Calculated properties

At the dielectric-dependent PBE0 level, the amorphous Y0.9Ca0.1O1.45/GaN heterojunction (remark: a learned potential made the glass) shows a computed insulator gap of 5.484 eV.

At the r²SCAN+rVV10 level, WSi2N4 on HfNCl shows a binding energy of 17.71 meV/Å², a spacing of 3.256 Å and an interface dipole of 0.011 eV.

At the r2SCAN meta-GGA level, Hf4CuSi4 on InGaP2(001) shows an interface energy of 0.23 J/m².

At the r²SCAN+rVV10 with HSE06 band edges level, a film of hexagonal WC(10-10) on orthorhombic perovskite BaTiO3(100) (remark: this method failed a lab check: a barrier's change between two metals on one substrate) shows an electron barrier of 1.35 eV and a hole barrier of 2.16 eV.

According to r²SCAN+rVV10 with HSE06 band edges, a film of MgCu2-type ZrW2(100) on B1 CdO(100) (remark: this method failed a lab check: a barrier's change between two metals on one substrate) has an electron barrier of -1.10 eV and a hole barrier of 1.98 eV.

At the r²SCAN+rVV10 with HSE06 band edges level, Fm-3m PbTe(100) on C2/c Y2SiO5(10-1) shows a valence offset (film less substrate) of 3.51 eV.

At the r²SCAN+rVV10 level, hexagonal TaS2(0001) on a cubic BaSe(100) substrate (remark: this method failed a lab check: work of separation) shows a work of separation of 0.51 J/m².

At the r²SCAN+rVV10 with HSE06 band edges level, Ga2O3(100) (β-gallia structure) covered by Bi(0001) shows an electron barrier of 0.62 eV.

According to HSE06 + SOC, the InGaN (6.25% In)/InGaN (25% In) interface on a (0001) In0.0625Ga0.9375N substrate has an electron barrier from the first layer into the second of -0.461 eV, a computed first layer's gap of 2.942 eV and a computed second layer's gap of 2.298 eV.

According to r²SCAN+rVV10 with dielectric-dependent hybrid r²SCAN band edges, the cubic CuI(110)/cubic ZnTe(110) interface (remark: not checked against measurements) has a valence offset (film less substrate) of -0.07 eV and a conduction offset (film less substrate) of 0.57 eV.

According to HSE06 + SOC, MgS0.875Se0.125/MgS on ZnSe(001) has an electron barrier from the first layer into the second of 0.047 eV, a hole barrier from the first layer into the second of 0.257 eV, a computed first layer's gap of 4.234 eV and a computed second layer's gap of 4.539 eV.

At the dielectric-dependent PBE0 level, the amorphous Ca0.9Hf0.1O1.1/ML WS2 heterojunction (remark: a learned potential made the glass; this method failed its lab check) shows a computed insulator gap of 4.915 eV.

According to r²SCAN+rVV10, cubic LuMg(111) on a hexagonal V2AlC(0001) substrate has a work of separation of 2.89 J/m², a shortest distance across of 2.51 Å and a contact potential of -1.97 eV.

According to r²SCAN+rVV10, orthorhombic Y3Ge4(001) on a cubic Xe(111) substrate (remark: this method failed a lab check: work of separation) has a work of separation of 0.21 J/m².

According to r²SCAN+rVV10, tetragonal RbAlF4(100) on a M-NdNbO4(110) substrate has a work of separation of 0.93 J/m², a shortest distance across of 2.42 Å and an interface dipole of -0.02 eV.

At the r²SCAN+rVV10 level, monoclinic TaAs2(20-1) on an orthorhombic KCuO2(010) substrate (remark: this method failed a lab check: work of separation) shows a work of separation of 0.29 J/m².

At the r²SCAN+rVV10 level, orthorhombic BiVO4(010) on a monoclinic TaON(100) substrate shows a work of separation of 1.73 J/m², a shortest distance across of 2.16 Å and an interface dipole of -0.54 eV.

According to r²SCAN+rVV10 with HSE06 band edges, monolayer WSe2 on HfN(100) (remark: this method failed a lab check: a barrier's change between two contacts, against spectra) has an electron barrier of 0.494 eV and a hole barrier of 1.255 eV.

According to r2SCAN meta-GGA, Nb on GaP(110) has an interface energy of -0.25 J/m².

At the r²SCAN+rVV10 with HSE06 band edges level, P3221 SiO2(01-11) on I23 Bi12GeO20(100) shows a valence offset (film less substrate) of -1.37 eV.

At the r²SCAN+rVV10 level, I41/amd Sn(110) on R3m Sb2TeSe2(0001) shows a shortest distance across of 3.34 Å.

At the r²SCAN+rVV10 level, cubic Laves phase YRh2(110) on a cubic CdTe(110) substrate shows a shortest distance across of 2.61 Å and an interface dipole of -0.24 eV.

According to r2SCAN meta-GGA, ZrCu5 on a ZnO(000-1) substrate has an interface energy of -1.89 J/m².

According to r²SCAN+rVV10, the zinc-blende AgI(100)/tetragonal InGaSb2(001) [zincblende (100)] interface, fit 4 (remark: not checked against measurements) has a valence offset (film less substrate) of -0.57 eV and a conduction offset (film less substrate) of 1.12 eV.

According to r2SCAN meta-GGA, a largely disordered Al3Ti gate on amorphous HfO2, interfacial oxygen 4.5 nm⁻² (remark: a learned potential made the glass) has a work function of the parted electrode of 4.379 eV.

At the r2SCAN meta-GGA level, a crystalline HfN gate on amorphous HfSiO4, interfacial oxygen 4.5 nm⁻² (remark: a learned potential made the glass; this method failed its lab check) shows an effective work function of 4.128 eV.

At the r²SCAN+rVV10 level, hexagonal AuSn(10-10) on a cubic SrPd2(100) substrate shows a work of separation of 2.35 J/m², a shortest distance across of 2.65 Å and a contact potential of 1.16 eV.

At the r²SCAN+rVV10 with HSE06 band edges level, Cu3Au(111) on SnO2(100) (rutile structure) shows an electron barrier of -0.21 eV.

According to r²SCAN+rVV10 with HSE06 band edges, InTaO4(010) (wolframite type) covered by Tl(0001) has an electron barrier of 1.94 eV.

According to r2SCAN meta-GGA, the amorphous Si0.8Be0.2O1.8/Si heterojunction (remark: a learned potential made the glass; this method failed its lab check) has an insulator density of 2.295 g/cm³ and an insulator's optical permittivity of 2.217.

At the r²SCAN+rVV10 with HSE06 band edges level, monolayer MgAl2S4 stacked on monolayer ZrSe3 shows an electron barrier from the lower sheet into the upper of 1.643 eV.

According to r²SCAN+rVV10 with HSE06 band edges, I4/mmm La2O2Te(102) on P-3m1 SrZn2P2(10-11) has a valence offset (film less substrate) of -0.64 eV and a conduction offset (film less substrate) of 0.53 eV.